According to PBEsol, Ga4P3Sb (Amm2) (on the lattice of In4P3Sb) (remark: without LO-TO splitting) has a highest phonon wavenumber at q = 0 (without LO–TO splitting) of 271 cm⁻¹.